Simulation summary

Formula & Symmetry & System & Functional & DOS within ~0.2 eV of E_F [states/eV per atom] \\
\hline
AlGa3PSb3 & R3m & +1% equibiaxial strain in (0001) & MN12-SX & 0.026 \\
Pt7Ti & P-6m2 & - & hybrid DFT (HSE06) & 0.753 \\